Simulation summary

1. Ru2NbIn (space group Fm-3m): hybrid DFT (HSE06) calculated E_g 0.17 eV
2. Zn5I2O12 (space group Pn-3): hybrid DFT (HSE06) calculated E_g 2.69 eV
3. FeCr7N8 (space group P2/m): hybrid DFT (HSE06) calculated E_g 1.55 eV
4. hexagonal elpasolite Cs2NaCrF6: r2SCAN+U calculated E_g 4.11 eV
5. AuSc15O16(SeO3)8 (space group P1): hybrid DFT (HSE06) calculated E_g 3.82 eV
6. ordered Ga0.5Al0.5Te (space group P-6m2): hybrid DFT (HSE06) calculated E_g 1.08 eV
7. Sc4C2SbH2 (space group P6_3/mmc): DFT (r2SCAN) calculated E_g 0.00 eV
8. CsAsO3 (space group Pbcm): DD-r2SCANH with spin-orbit coupling calculated E_g 7.20 eV
9. Ra4CuAsS3 (space group P6_3/mmc): hybrid DFT (HSE06) calculated E_g 1.29 eV
10. Ba3PtO4 (space group Cmm2): hybrid DFT (HSE06) calculated E_g 1.66 eV
11. BiHgF8 (space group P-1): HSE06+D3 calculated E_g 2.68 eV
12. Ga3AsS3 (space group Cc): hybrid DFT (HSE06) calculated E_g 2.65 eV
13. Sr3Cu2F12 (space group Ia-3d): hybrid DFT (HSE06) calculated E_g 4.20 eV
14. ordered Hg0.25Cd0.75Te (space group I-42m): hybrid DFT (HSE06) calculated E_g 1.14 eV; vs measured: Hg0.25Cd0.75Te (alloy, F-43m): optical gap 1.15 eV (film, electrodeposited as x = 0.72, annealed at 300 C with Hg loss, optical absorption)
15. Bi2SeS2 (space group Pnma): hybrid DFT (HSE06) calculated E_g 1.63 eV
16. KBeN (space group Cmce): hybrid DFT (HSE06) calculated E_g 2.64 eV
17. ordered Cd0.125Zn0.875P2 (space group Pc): hybrid DFT (HSE06) calculated E_g 2.02 eV
18. Cs2Rb2Ge4Nb2O15 (space group C2): hybrid DFT (HSE06) calculated E_g 4.51 eV
19. LaInN2 (space group I-42d): hybrid DFT (HSE06) calculated E_g 2.14 eV
20. LuHf2Pt3Sn2Bi (space group C222_1): HSE06 with spin-orbit coupling calculated E_g 0.88 eV
21. Mg24CrV5O30 (space group P1): r2SCAN+U calculated E_g 1.73 eV
22. Cs6Pb5GaBr18 (space group P-1): DD-RSH-CAM with r2SCAN's spin-orbit coupling calculated E_g 1.81 eV
23. CaYZnSbTe2 (space group R-3m): DFT (r2SCAN) calculated E_g 0.51 eV
24. ordered Sr0.5Ca0.5Se0.5S0.5 (space group R3m): HSE06+D3 calculated E_g 2.99 eV
25. Sr3Mg2As2Te2 (space group R-3m): hybrid DFT (HSE06) calculated E_g 2.01 eV
26. Ba5Sc2Ti2O11F2 (space group I4/mmm): DFT (r2SCAN) calculated E_g 1.97 eV
27. CaAl3 (space group Pm-3m): DFT (r2SCAN) calculated E_g 0.00 eV
28. Sr7Sn23Sb2O32 (space group P1): HSEsol calculated E_g 0.86 eV
29. La2SnO5 (space group Pnma): hybrid DFT (HSE06) calculated E_g 4.62 eV
30. BiAuS2 (space group P3_121): r2SCAN+rVV10 calculated E_g 0.88 eV
31. Ba12HgPt5O18 (space group P-1): hybrid DFT (HSE06) calculated E_g 1.14 eV
32. OsSbAs (space group Pmn21): hybrid DFT (HSE06) calculated E_g 1.08 eV